First-principles data

| Formula | Symmetry | System | Functional | Remark | Result |
|---|---|---|---|---|---|
| YOI | No. 166 | - | r2SCAN+D3(BJ)-ATM | - | volume 23.6 Å³/atom |
| IrNaS2 | No. 160 | - | hybrid DFT (HSE06) | - | calculated band gap 2.03 eV |
| WIr3 | Pm-3m | - | revTPSS | doubtful: it includes the strain energy of another functional's geometry | formation energy -0.28 eV/atom |
| IrV6Ge | No. 200 | - | PET-OMat-S (machine-learned potential) | - | volume 13.6 Å³/atom |
| TiSn2Se6 | No. 12 | - | r2SCAN+D3(BJ) | - | highest zone-centre vibration of the computed cell 272.6 cm⁻¹ |
| TiZr2Zn3N6 | No. 157 | - | PET-OMat-S+D3(BJ) (machine-learned potential) | - | bulk modulus 183 GPa |
| ordered InSb0.75P0.25 | No. 8 | +2% uniaxial strain along [001], other dimensions held | DFT (r2SCAN) | - | mean distance to the nearest neighbour 2.723 Å; shortest distance from Sb to its first shell of neighbours 2.802 Å; longest distance from Sb to its first shell of neighbours 2.895 Å |
| Ti3Te2Se | No. 155 | - | DFT (PBEsol) | - | shear modulus (Hill average) 72.34 GPa; Young's modulus (Hill average) 177.2 GPa; elastic constant C11 161.5 GPa; elastic constant C12 57.36 GPa; elastic constant C13 79.72 GPa; elastic constant C33 234.6 GPa |
| GaIn2Te3 | No. 164 | +2% biaxial strain in the (0001) plane | DFT-LDA | - | calculated band gap 0.00 eV |
| Pb2BaF6 | No. 71 | - | DFT (r2SCAN) | without LO-TO splitting | highest zone-center phonon 315 cm-1 |
| HgCd4S4Te | No. 44 | +1% biaxial strain in the (001) plane | DFT (r2SCAN) | - | lowest optical phonon at the zone centre (negative if imaginary) 28.22 cm⁻¹ |
| BiAgTl2Cl6 | No. 225 | - | DFT (r2SCAN) | - | volume 30.3 Å³/atom |
| cubic CdF2 | - | -0.75% uniaxial strain along [111] | DFT (r2SCAN) | - | energy relative to the unstrained cell 0.196 meV/atom; uniaxial stress, positive in tension -0.540 GPa |
| Ni2W | No. 71 | - | DFT (PBEsol) | - | formation energy -0.11 eV/atom |
| K2NiF4-type SnBa2O4 | - | -1.6% biaxial strain in the (001) plane | HSE06+BSE | - | refractive index at 589 nm with excitons 2.130 |
| Ir2Ga3 | P-3m1 | - | hybrid DFT (HSE06) | - | calculated band gap 0.00 eV |